crystal; space group; case; theory; remark; result
gas-phase oxidative addition WCp2 + HF → WHCp2F; -; -; PW6B95-D3(BJ) on a saddle from the learned potential OrbMol-v2; "not checked against measurements; DFT didn't confirm this saddle; strong spin-orbit coupling is left out"; saddle-point electronic energy on the singlet PES relative to the reactant asymptote 22.0 kJ mol⁻¹
ferroelectric orthorhombic (Pca2_1) Hf₀.₅Zr₀.₅O₂(111) sandwiched between short-circuited Pt(111) electrodes; -; 6 cation planes thick, ordered alloy, fcc Pt strained to fit the film, abrupt single-domain model, polarization counted from cubic fluorite, with Nb in place of all the outermost cations and 1/2 O added for each outermost cation at its top interface, polarized away from the top interface; RPBE on r2SCAN+rVV10 geometries; "the same calculation in HSE06 missed its lab check; an electrode reconstructed"; "n-type Schottky barrier with polarisation pointing away from the interface 1.78 eV; electron barrier height for polarization directed toward the interface 2.18 eV; hole Schottky barrier height with polarization pointing away from the interface 2.32 eV; hole barrier height for polarization directed toward the interface 1.92 eV"
tantalum heminitride; P-31m, #162; Cl interstitial defect (Clᵢ), Cl in another low-energy site, 6×Ta + 1×N coordination, host N moved off the lattice sites, 2.06 Å away from the nearest ideal Ta site; RPBE on rescaled r2SCAN geometries; "not checked against measurements; the lowest interstitial has a host atom off its site, which may take a high barrier to reach"; energy above the r2SCAN ground-state configuration (Cl coordinated by 6 Ta and 1 N, host N displaced from its lattice position, ZPE not included) 0.09 eV
Au; Fm-3m; (110) surface, 16.0 Å slab, with a stepped cut in a cell of 2.92 × 8.25 Å, for the Au atom 1.13 Å below the outermost atom; DFT (r2SCAN); -; "net Bader charge -0.01 e; nearest-neighbor Au-Au distance 2.795 Å"
amorphous Ga2O3; -; "O atom (bonded to 3 Ga; 2.79 Å from the defect) (the higher in coupling of 2 such) at an O vacancy holding one H (charge +1; as H on metal; the missing O was bonded to 3 Ga; nearest metals Ga at 1.9 Å, Ga at 2.2 Å, Ga at 2.2 Å, Ga at 3.2 Å and Ga at 3.4 Å)"; HSE06 on r2SCAN geometries; "such values missed their lab check; a learned potential made the glass"; ¹⁷O quadrupolar coupling constant C_Q 6.64 MHz
thermal atomic layer deposition of Ir by sequential exposure of Ir(211) to (η⁵-C₅H₄Et)Ir(η⁴-1,5-C₈H₁₂) and O₃; -; doses: 10 Pa for 2 s then 100 Pa for 10 s, with 5 s purges, cod: 1,5-cyclooctadiene; a mean-field microkinetic model on r2SCAN+rVV10//rev-vdW-DF2 (worse than guessing on published processes); "this model missed its lab check; every site acts as a step edge in the model; the precursor already loosens a ligand as it lands; the model has no sink for the precursor's carbon, so any that stays limits growth; crowding rests on a rough rule; saturation is unsure, as dense layers rebuild the surface; no growth of Ir, with solid IrO2 favoured; that may be false, as this functional puts deposition too far uphill"; "net Ir growth per cycle at 100 °C 0.00 atoms/nm²; net Ir growth per cycle at 200 °C 0.00 atoms/nm²; net Ir growth per cycle at 300 °C 0.00 atoms/nm²"
clean (0001) surface of ruthenium; -; "band of the Ru-C stretch of CH bonded to two C and Ru (mixed with the skeletal bend at CH bonded to two C and Ru; one mode per cell) at the reacting site after the step C5H5* → C5H4* + H* (earlier: Cp is adsorbed alone), slab model with a cell area of 1.0 nm²"; rev-vdW-DF2; the product may have lower forms; ⟨d⟩ of the stretching bonds 2.110 Å
pristine (110) facet of InP; -; "reaction In(CH3)3(g) → In(CH3)2* + CH3* (dissociative adsorption; In(CH3)2 goes to the P atom and CH3 to the In atom) at two top atoms that face each other across a trough (bare In and bare P), computational cell spanning 1.47 nm^2"; r2SCAN+rVV10; its k-points omit Γ, so the gap may be too wide; "ε_HOMO of the starting slab relative to the vacuum level -5.62 eV; position of the initial slab's lowest empty electronic state relative to E_vac -3.66 eV"
polar orthorhombic (Pca21) HfO₂ with Mg on 3.12% of the cation sites and Nb on 6.25% of the cation sites; -; 0 GPa, Hf₂₉Nb₂MgO₆₄ quasirandom supercell, single configuration, single domain, 1-axis on the long axis, 3-axis on the polarization vector as defined from cubic fluorite; DFT (r2SCAN); not checked against measurements; "piezoelectric charge coefficient (d33) -1.5 pm/V; piezoelectric charge coefficient (d31) -4.8 pm/V; piezoelectric charge coefficient (d32) -1.7 pm/V; piezoelectric charge coefficient (d15) -3.9 pm/V; piezoelectric charge coefficient (d24) 7.0 pm/V; effective piezoelectric coefficient d33,f of a clamped film along c -3.29 pm/V"
Zn-site-doped ZnTe (F-43m) with 2.8×10²⁰ Al atoms per cm³ (1.56% of that sublattice); -; periodic dopant array, charge state q = 0, cell fixed to the undoped r2SCAN+rVV10 lattice, no SOC; TASK on r2SCAN geometries; the same calculation in HSE06 missed its lab check; theoretical change in E_g on adding as many electrons to the undoped host in jellium -0.006 eV
bilayer of H-WSTe (Te-W-S from the bottom) on H-WSTe (S-W-Te from the bottom) in AbA AcA stacking; -; sites labeled bottom to top, uppercase for anions and lowercase for cations; optB86b-vdW; "not checked against measurements; sensitive to the choice of valence shells"; "ΔE relative to AbA BaB stacking 85.63 meV per unit cell; interlayer gap Δz between the interfacial atomic planes 4.136 Å"
clean (111) surface of aluminum; -; Co atom (bonded to 4 C, and to 3 Al of the surface) of intact adsorbed CoCp(CO)2, surface coverage 0.91 nm⁻²; r2SCAN ΔSCF on r2SCAN+rVV10 geometries; "its lab check passed, but had no case like this; partly dissociated, with a bond stretched by over 18%; its calibration, in a metal, may not carry over; less sure for a transition metal in a compound"; E_B(Co 2p3/2) (E_F = 0, calibrated to one experimental line) 779.36 eV
La₂Si₂O₇ with an amorphous structure; -; reaction Si-O + HBr → Si-Br + H-O of one molecule with one Si-O bond, at the bond with the lowest-energy activated complex found; PBE0-D3(BJ) on r2SCAN+rVV10 geometries; "barely checked against measurements; a learned potential made the glass; probably about 0.2 eV too low, to judge by coupled cluster on molecules; the search is unsure in glasses with a metal; the molecule may have easier ways to react; counts from a state in which the molecule or bond has already parted; the molecule is no longer intact at the start"; ΔE‡ relative to the molecule's lowest minimum beside the bond 0.41 eV
an SnS-type monolayer of SnGeSeTe (Ge and Te above, Sn and Se below); -; in a form with no polar shift, on the polar form's lattice; HSE06 on r2SCAN+rVV10 geometries; not checked against measurements; total energy with respect to the polar structure 100.57 meV per 4-atom cell
monoclinic hafnium dioxide; -; Sn–Sn defect pair (SnHf–SnHf), q = -2; DFT (r2SCAN); such values missed their lab check; "initial-state O 1s core-level binding energy shift relative to pristine bulk for an atom 3.2 Å from the defect center (3rd highest value among 3 inequivalent site types at that distance) -0.99 eV; initial-state ΔE_B(O 1s) w.r.t. perfect crystal (one atom at r = 3.2 Å from defect center, 2nd highest value of 3 site types at this r) -0.64 eV; oxygen 1s initial-state core-level shift (CLS) in binding energy with respect to the pristine crystal, for the one atom with the highest value among 3 inequivalent types 3.2 Å from the center of the defect -0.54 eV; initial-state O 1s core-level binding energy shift relative to the pristine crystal for an atom 3.5 Å from the defect center -0.01 eV; initial-state O 1s core-level binding energy shift relative to the pristine crystal for an atom 3.9 Å from the defect center 0.02 eV; initial-state O 1s core-level binding energy shift relative to the pristine crystal for an atom 4.1 Å from the defect center -0.82 eV"
p(2×2) asymmetric-dimer phase of clean Si₀.₅Ge₀.₅(100); -; Hf atom (bonded to 3 N and 5 C, and to Ge of the surface) of intact adsorbed HfCp(NMe2)3, surface coverage 0.82 nm⁻²; HSE06 ΔSCF on r2SCAN+rVV10 geometries; "not checked against measurements; one random arrangement of the alloy; partly dissociated, with a bond stretched by over 18%; at best metastable, as a reacted form is lower; less sure for a transition metal in a compound"; core-level shift (CLS) of Hf 4f7/2 referenced to Hf with 3 N and 5 C bonded neighbors in the isolated HfCp(NMe2)3 molecule 0.32 eV
amorphous In-Ga-Zn oxide (In:Ga:Zn = 2:1:3); -; "O atom (bonded to 3 In and 1 Ga; 3.06 Å from the defect) at interstitial H (charge +1; as a hydroxyl; nearest metals Ga at 2.4 Å, Zn at 2.6 Å, Zn at 2.7 Å, In at 2.7 Å and Ga at 3.0 Å)"; LAK on r2SCAN geometries; "such values missed their lab check; a learned potential made the glass"; ¹⁷O quadrupolar coupling constant C_Q 3.28 MHz
diffusion of the interstitial H along the coincidence interface of NiAl(110) with O-terminated α-quartz SiO2(0001); -; commensurate 15:8 interface supercell, rotated 30°, SiO₂ strained 2.9%/0.8%; DFT (PBEsol); "the same calculation in r2SCAN missed its lab check; an idealized interface; some host atoms leave their sites in the lowest form"; migration energy barrier in the [1-10] direction 1.18 eV
B3 (zinc blende) AlN substitutionally doped with 8.33 cation% Si and 8.33 anion% C; -; σ = 0, single SQS configuration, Al₄₄Si₄C₄N₄₄; DFT (LDA); not checked against measurements; E − E_wz 32.3 meV per formula unit
InGaZnO4; P2/m; vacancy of In next to interstitial H, with its cations ordered, on the In site with 6 O neighbours at a mean 2.19 Å, net spin 1 μB at charge -1 and 0 μB at charge -2; HSE06 + one-dimensional multiphonon theory; such values missed their lab check badly, and real capture can be far faster; "electron trapping cross-section at room temperature, direct multiphonon mechanism, trap charge -1 before capture 2.4e-18 cm²; electron trapping cross-section at 150 K, direct multiphonon mechanism, trap charge -1 before capture 4.5e-19 cm²; electron trapping cross-section at 450 K, direct multiphonon mechanism, trap charge -1 before capture 5.4e-18 cm²; direct multiphonon rate coefficient for electron capture at room temperature into the defect with initial charge q = -1 5.7e-11 cm³/s; activation energy of the electron capture cross-section near 300 K, charge state -1 0.06 eV"
rupture of the Si–N linkage of Si(NHSiH₃)F₂-NHSiH₃, a molecular model of silicon nitride, by HF together with HCl in aqueous medium; -; explicit solvation by 3 extra waters, 1 molar etchant in preassociated form, associative channel; ωB97M-V/C-PCM//B3LYP-D4; this method missed its lab check; "G(reactant complex) − G(separated reactants) at 25 °C 34.0 kJ mol⁻¹; relative Gibbs energy of TS1 (Si-F bond forming and H transfer, 25 °C, separated reactants taken as zero) 40.4 kJ mol⁻¹; ΔG for forming the first intermediate, an adduct, from the separate reactants at 25 °C -11.5 kJ mol⁻¹; Gibbs free energy of the second intermediate (adduct) relative to the separated reactants at 25 °C -11.4 kJ mol⁻¹; Gibbs free energy of TS2 (2 H transfers) relative to the separated reactants at 25 °C 0.5 kJ mol⁻¹; Gibbs free energy change for forming the third intermediate (adduct) from the isolated reactants at 25 °C -21.9 kJ mol⁻¹"
α-cristobalite SiO₂(101) surface with 4.9 single silanol groups per nm²; -; "band of the bend of OH bonded to Si (mixed with the Si-O stretch of OH bonded to Si; motion of the slab's own bonds; one mode per cell) at the reacting site before the step O-H* + Hf(MeCp)2Me(OMe) → O-Hf(MeCp)Me(OMe)* + MeCpH, slab model with a cell area of 1.6 nm²"; DFT (PBEsol); "not checked against measurements; rough, from few k-points"; integrated IR absorption intensity per cell, summed over both in-plane polarisations 110 km/mol
amorphous In-Ga-Zn oxide (In:Ga:Zn = 1:1:2); -; "O atom (bonded to 1 In, 1 Ga and 1 Zn; 3.89 Å from the defect) at an O vacancy (charge +2; the missing O was bonded to 1 In, 1 Ga and 1 Zn; nearest metals In at 2.2 Å, Ga at 2.3 Å, Zn at 2.4 Å, Zn at 3.2 Å and Zn at 3.3 Å)"; DFT (r2SCAN); "such values missed their lab check; a learned potential made the glass"; "¹⁷O quadrupolar coupling constant C_Q 5.28 MHz; asymmetry η_Q of the quadrupole coupling tensor 0.61"
reaction SiH₂I₂* → SiHI₂* + H* on Si-terminated tetragonal MoSi₂(112) precovered with 1.8 C₆H₆ per nm²; -; periodic surface cell of 1.65 square nanometres; rev-vdW-DF2; "not checked against measurements; an adsorbed state may be short-lived"; reaction energy relative to isolated adsorbed species, without coadsorbate interactions -0.92 eV